With PBEsol+U, we obtain for ZnLiSbO₄ (I4̄) a V/N of 13.7 Å³ per atom. Calculations on LuScIn4S8 (C2/m) with TM (remark: doubtful: it includes the strain energy of another functional's geometry) yield a formation energy from the elements of -1.06 eV/atom. With HSE06, we obtain for Ge2SSe (I41/amd) a formation energy from the elements of -0.12 eV/atom. With PBEsol, we obtain for RhScGe (P6̄2m) an average DOS within approximately ±0.2 eV of the Fermi level of 0.412 states/eV per atom.